DFT results

## CoTiGe (P31m, no. 157)
GGA-PBEsol results
unit-cell parameter a: 6.080 Å
lattice parameter c: 3.726 Å

## Co3Ag (P-6m2), Zn substituting for Ag, 1 in 9
r²SCAN results
unit-cell parameter a: 2.604 Å
lattice parameter c: 8.461 Å
relative variation of the volume per atom: -0.861 %

## ZnNi2Ca2 (Immm, no. 71)
r²SCAN results
unit-cell parameter a: 4.120 Å
length of lattice vector b: 5.245 Å
lattice parameter c: 8.752 Å

## Ga8P5As3 (P3m1, no. 156)
r²SCAN results
unit-cell parameter a: 3.898 Å
lattice parameter c: 25.72 Å

## weberite-type Ag2Te2O7, Nb_Te center (site 2 of 2), on 1 of 8 sublattice sites
r²SCAN results
unit-cell parameter a: 7.306 Å
length of lattice vector b: 10.22 Å
lattice parameter c: 7.545 Å
⟨dNN⟩ (dopant site, 6-fold coordination): 1.966 Å
relative variation of the volume per atom: -0.410 %

## NiFr2H4 (I4/mmm, no. 139)
HSE results
unit-cell parameter a: 6.367 Å
lattice parameter c: 8.506 Å
mass per unit volume: 4.901 g cm⁻³
mean nearest-neighbor separation: 2.007 Å
avg. NN distance (H): 1.539 Å

## Al4W (Cm, no. 8)
r²SCAN results
unit-cell parameter a: 5.238 Å
length of lattice vector b: 17.68 Å
lattice parameter c: 5.197 Å

## pyrochlore-type indium disilicate, Au_Si center, on 1 of 8 sublattice sites
r²SCAN results
unit-cell parameter a: 9.559 Å
⟨dNN⟩ (dopant site, 6-fold coordination): 2.071 Å
relative variation of the volume per atom: 3.638 %